Calculated properties

r²SCAN+rVV10 run on Cs2Ag3BH4 in R3m finished: width of the transparency window above the lowest plasmon = 0.58 eV, width of the photon-energy range with indefinite permittivity = 1.46 eV, metric chroma (C*) = 25, L* = 79, CIELAB red–green component = -5, CIE b* = 24
r2SCAN run on Mg3Pt4Sb4 in P-43m finished: width of the transparency window above the lowest plasmon = 0.00 eV, width of the photon-energy range with indefinite permittivity = 0.00 eV, metric chroma (C*) = 55, L* = 82, CIELAB red–green component = 5, CIE b* = 55
r²SCAN+rVV10 run on RuBr2F in Immm finished: width of the transparency window above the lowest plasmon = 1.06 eV, width of the photon-energy range with indefinite permittivity = 0.80 eV, metric chroma (C*) = 4, L* = 52, CIELAB red–green component = -2, CIE b* = 3
r²SCAN+rVV10 run on rutile tantalum dioxide finished: width of the transparency window above the lowest plasmon = 0.93 eV, width of the photon-energy range with indefinite permittivity = 1.94 eV, metric chroma (C*) = 1, L* = 67, CIELAB red–green component = 0.00, CIE b* = 1